Simulation summary

* beta-MoB2 in R-3m, (11-20) surface, 7.5 Å film: DFT (r2SCAN) N(E) within ~0.2 eV of EF 0.429 states/eV per atom
* YAlGaN₃ in #9: PET-OMat-S (machine-learned potential) B0 154 GPa
* CsI in Fm-3m, (001) surface, 3.8 Å film: hybrid DFT (HSE06) calculated min. direct gap 4.734 eV; vs measured: bulk CsI (CsCl type, Pm-3m): band gap 6.1 eV
* SnAl₂ in #180, (11-20) surface plane, t_film = 11.2 Å: r²SCAN+SOC calculated E_gap 0.0 eV
* calcite-type MnCO₃, neutral manganese vacancy, calculated in a cell of 40 atoms: DFT (r2SCAN) net μ_spin per cell 3 μ_B, maximum spin magnetic moment on a single atom 4.574 μ_B
* Co₃Al₈ in #12, (100) surface plane, t_film = 8.0 Å: DFT (PBE) (remark: doubtful: it includes the strain energy of another functional's geometry) γ_surf 1.0 J m⁻²
* Mo3Ni in Pm-3m, (111) surface, 8.8 Å film: SevenNet-0 (machine-learned potential) γ_surf 2.1 J m⁻²
* W₂Mo₃ in #12, (100) surface plane, t_film = 12.9 Å: EAM (force field) γ_surf 2.5 J m⁻²